Simulation summary

pristine monoclinic HfO2(-111), surface Hf atom (bonded to 6 O, and to O of the adsorbate; 1.3 Å below the adsorbate-free surface's top heavy atom) beside intact adsorbed AlMe2(OiPr), surface coverage 0.76 nm⁻²
functional: r2SCAN on r2SCAN+rVV10 geometries
initial-state Bader charge of Hf (no core hole): 2.66 e
Bader charge of Hf with the core hole (hole charge included): 2.79 e

sapphire (aluminum oxide), F_O–Hf_Al center, charge -2, atom: Hf with 5 O at 2.08 to 2.46 Å, 1 F at 2.18 Å and 1 Al at 2.60 Å, part of the defect
functional: DFT-r2SCAN
ground-state partial charge on hafnium from Bader analysis: 1.21 e